Calculated properties

[Boltzmann equation in r2SCAN] orthorhombic RbNaAl2(CN2)4 [#18]: proportion of the phonon thermal conductivity due to interband tunnelling at 300 K in r2SCAN = 37 %, r2SCAN Boltzmann-transport lattice thermal conductivity anisotropy (highest/lowest direction) at 300 K = 1.50, smallest principal value of the lattice thermal conductivity tensor at 300 K from the Boltzmann transport equation with r²SCAN = 1.54 W m-1 K-1, mean fractional phonon linewidth ⟨Γ/ω⟩ at T = 300 K from r²SCAN = 3.4 %, average lattice thermal conductivity at 300 K from the Boltzmann transport equation with r2SCAN = 1.97 W m-1 K-1
[Boltzmann equation in r2SCAN] monoclinic Cs4Hg3Zn3Ge2Se12 [#15]: proportion of the phonon thermal conductivity due to interband tunnelling at 300 K in r2SCAN = 43 %, r2SCAN Boltzmann-transport lattice thermal conductivity anisotropy (highest/lowest direction) at 300 K = 1.50, smallest principal value of the lattice thermal conductivity tensor at 300 K from the Boltzmann transport equation with r²SCAN = 0.22 W m-1 K-1, mean fractional phonon linewidth ⟨Γ/ω⟩ at T = 300 K from r²SCAN = 6.4 %, average lattice thermal conductivity at 300 K from the Boltzmann transport equation with r2SCAN = 0.30 W m-1 K-1